When BaSnS$_2$ (space group P2$_1$/c, No. 14) (+1% strain applied along the [010] axis) is calculated with DFT (r2SCAN) (remark: without LO-TO splitting), the highest-frequency Γ mode without LO–TO splitting is 289 1/cm.
We ran MACE-MPA-0 (machine-learned potential) on MnPtNiGa (space group F$\bar{4}$3m, No. 216) (remark: without LO-TO splitting) and found that its highest-frequency Γ mode without LO–TO splitting is 207 1/cm.
When 2H-CuScO2 (space group P63/mmc) is calculated with DFT-PBEsol (remark: without LO-TO splitting), the highest-frequency Γ mode without LO–TO splitting is 740 1/cm.
When ordered In$_{0.625}$Ga$_{0.375}$N (space group P$\bar{4}$, No. 81) is calculated with PET-OMAD-S (machine-learned potential) (remark: without LO-TO splitting), the highest-frequency Γ mode without LO–TO splitting is 632 1/cm.
When CoNiSi$_4$ (space group P4/mmm, No. 123) (-1% strain applied along the [001] axis) is calculated with PET-OMat-S (machine-learned potential) (remark: without LO-TO splitting), the highest-frequency Γ mode without LO–TO splitting is 391 1/cm.
We ran PBEsol+D3(BJ) on SnGeO4 (space group Cmmm) (-2% biaxial strain in the (001) plane) (remark: without LO-TO splitting) and found that its highest-frequency Γ mode without LO–TO splitting is 816 1/cm.
We ran DFT-PBE on ordered CaZr$_{0.5}$Ti$_{0.5}$O$_3$ (space group I4/m, No. 87) (remark: without LO-TO splitting) and found that its highest-frequency Γ mode without LO–TO splitting is 799 1/cm.
When ordered GeS$_{0.5}$Te$_{0.5}$ (space group Pm, No. 6) (shear strain of +3% between the [001] and [010] directions) is calculated with DFT-PBEsol (remark: without LO-TO splitting), the highest-frequency Γ mode without LO–TO splitting is 244 1/cm.
When Li$_2$PbO$_2$ (space group P2$_1$2$_1$2$_1$, No. 19) is calculated with MACE-MPA-0 (machine-learned potential) (remark: without LO-TO splitting), the highest-frequency Γ mode without LO–TO splitting is 576 1/cm.
We ran DFT (r2SCAN) on ScInN2 (space group P3m1) (remark: without LO-TO splitting) and found that its highest-frequency Γ mode without LO–TO splitting is 572 1/cm.
When Li2LaAl (space group Fm-3m) is calculated with DFT-PBE (remark: without LO-TO splitting), the highest-frequency Γ mode without LO–TO splitting is 323 1/cm.
When Mg$_2$AsCl (space group P3m1, No. 156) (-1.2% equibiaxial strain in (0001)) is calculated with MACE-MPA-0+D3(BJ) (machine-learned potential) (remark: without LO-TO splitting), the highest-frequency Γ mode without LO–TO splitting is 324 1/cm.